Calculated properties

When a neutral Sb vacancy (site 2 of 4) in InGa5Sb6 (R3) (24-atom cell, from the pure elements) is calculated with r2SCAN+SOC (remark: doubtful: it includes the strain energy of another functional's geometry), the energy of formation is 3.24 eV.
We ran r²SCAN on a neutral strontium vacancy defect in Sr₂Mg₆Zn₃ (P31m) (33-atom cell) and found that its average outward breathing displacement of the defect's nearest neighbours is 0.001 angstrom and its maximum host-atom displacement is 0.294 angstrom.
We ran r²SCAN on Ca₂Pd₆Sn (P3̄m1) and found that its unit-cell parameter a is 5.724 angstrom, its cell length c is 6.010 angstrom, its ρ is 8.154 g cm⁻³, its average distance from each atom to its closest neighbor is 2.683 angstrom and its shortest nearest-neighbor distance is 2.592 angstrom.
When Cs2TeCl4Br2 (I4/mmm) is calculated with HSEsol, the calculated band gap is 3.06 eV.
We ran mTASK on oxygen on the nitrogen site (site 1 of 2) in Ba₂CN₂BrI (Cm) (1 in 8) and found that its net μ_spin per cell is 0.989 μB and its largest atomic spin magnetic moment is 0.038 μB.
We ran SevenNet-0 (machine-learned potential) on calcium on the sodium site in NaLiBa₂H₆ (P4/mmm) (1 in 4) and found that its substitutional energy is -0.92 eV.
When the (100) surface plane of URh₂Ge₂ (P4/nmm) (8.3 Å film) is calculated with r²SCAN (remark: not the ground state; doubtful: it includes the strain energy of another functional's geometry), the specific surface energy is 1.29 J/m^2.
When Ba3Sc4O9 (R-3m) is calculated with HSEsol, the calculated widest band gap in the vicinity of the Fermi level is 4.870 eV and the calculated energy of the lowest unoccupied state relative to the highest occupied state is 4.870 eV.
When Ti₂IrCo₂NiAl₂ (P4̄m2) is calculated with r²SCAN, the unit-cell parameter a is 4.195 angstrom, the cell length c is 5.929 angstrom, the ρ is 8.250 g cm⁻³, the average distance from each atom to its closest neighbor is 2.559 angstrom and the average distance from Ni to its 8 nearest neighbors is 2.552 angstrom.
We ran HSE06+D3(BJ) on an isolated sheet of NbW₂Mo₂S₁₀ (Cm) (1 layer) and found that its calculated band gap is 0.00 eV.
When a neutral Cu vacancy (next to 12 Cu) in Cu7Al (Fm-3m) (32-atom cell) is calculated with MS-PBEl, the density of states N(E) averaged over approximately EF ± 0.4 eV is 0.295 states/eV per atom.
When the (100) surface plane of NbPt₆Ni₂ (C2/m) (5.5 Å film) is calculated with r²SCAN, the density of states N(E) averaged over approximately EF ± 0.2 eV is 0.875 states/eV per atom.
When the (100) surface plane of RaPo₃ (P4/mbm) (4.1 Å film) is calculated with GGA-PBEsol, the valence band maximum below the vacuum level is 4.15 eV.
When Ca substituting for W in 2H-WTe2 (P63/mmc) (1 in 8) is calculated with r²SCAN (remark: doubtful: it includes the strain energy of another functional's geometry), the substitutional energy is 0.02 eV.
We ran HSE on the (110) surface of IrNiCu4 (P4/mmm) (9.2 Å film) (remark: doubtful: it includes the strain energy of another functional's geometry) and found that its specific surface energy is 1.92 J/m^2.
We ran r²SCAN on a neutral silicon vacancy defect (site 6 of 6) in Sn₂Si₆C₅Ge₃ (Pm) (32-atom cell) and found that its density of states N(E) averaged over approximately EF ± 0.4 eV is 0.129 states/eV per atom.
We ran MACE-MPA-0 (machine-learned potential) on selenium on the phosphorus site in B₄N₃P (Amm2) (1 in 8) and found that its substitutional energy is 0.71 eV.
When PtNb₂Se₆ (C2/m) is calculated with r2SCAN+D3(BJ), the volume per atom is 22.0 Å³/atom.
When bismuth on the silicon site in Li₄Pt₃Si (R32) (1 in 4) is calculated with DFT-LDA, the density of states N(E) averaged over approximately EF ± 0.4 eV is 0.270 states/eV per atom.
We ran PBEsol+SOC on the (001) surface plane of NdTeCl (P4/nmm) (8.0 Å film) and found that its largest atomic spin magnetic moment is 2.992 μB and its largest orbital moment magnitude on any atom is 1.937 μB.
When the (010) surface of La2AgF8 (C2/m) (11.3 Å film) is calculated with HISS, the density of states N(E) averaged over approximately EF ± 0.2 eV is 0.425 states/eV per atom.
We ran MS0 on the (10-10) surface of MgCd2Se3 (P-3m1) (10.3 Å film) (remark: doubtful: this method may have relaxed the cell to another structure than the given one) and found that its specific surface energy is 0.61 J/m^2.
When the neutral boron interstitial in MnFe₅Co₂ (I4/mmm) (32-atom cell, from the pure elements) is calculated with BEEF-vdW (remark: doubtful: it includes the strain energy of another functional's geometry), the energy of formation is 1.00 eV.
We ran r²SCAN on Pd₂Bi (Cmc2₁) and found that its unit-cell parameter a is 3.514 angstrom, its unit cell dimension b is 18.21 angstrom, its cell length c is 7.137 angstrom, its ρ is 12.27 g cm⁻³, its average distance from each atom to its closest neighbor is 2.754 angstrom and its shortest nearest-neighbor distance is 2.718 angstrom.
We ran r2SCAN+rVV10 on germanium on the iron site in cubic strontium ferrate(IV) (12.5% Ge) and found that its density of states N(E) averaged over approximately EF ± 0.4 eV is 0.134 states/eV per atom, its spin polarisation in the vicinity of the Fermi level is 35.55 %, its net μ_spin per cell is 27.67 μB and its largest atomic spin magnetic moment is 3.480 μB.
We ran r2SCAN+SOC on the (100) surface plane of YCu₄Zn₂ (I4/mmm) (9.5 Å film) (remark: doubtful: it includes the strain energy of another functional's geometry) and found that its specific surface energy is 1.56 J/m^2.
When tungsten on the platinum site (site 1 of 2) in Pt₃Al (I4/mcm) (4.17% W) is calculated with r²SCAN, the unit-cell parameter a is 5.523 angstrom, the cell length c is 7.773 angstrom, the average distance from the dopant site to its 12 nearest neighbors is 2.760 angstrom and the relative change in volume per atom is 0.429 %.
When the (100) surface plane of CaTi₂WO₈ (C2/m) (3.5 Å film) is calculated with r²SCAN, the specific surface energy is 1.59 J/m^2.
When Ba₂Ca₇ (P3̄1m) is calculated with WC, the density of states N(E) averaged over approximately EF ± 0.4 eV is 1.239 states/eV per atom.
We ran GGA-PBEsol on Ti4CoSn (P4/mcc) (remark: without LO-TO splitting) and found that its highest phonon wavenumber at q = 0 (without LO–TO splitting) is 315 1/cm.
We ran r2SCAN+D3(BJ)-ATM on the (101̄0) surface plane of Y₂CuAl₃ (P6₃/mmc) (9.5 Å film) and found that its specific surface energy is 1.48 J/m^2.
We ran HSE on the (010) surface plane of MnCo₃Ga₂ (Cmmm) (11.9 Å film) and found that its largest atomic spin magnetic moment is 3.549 μB.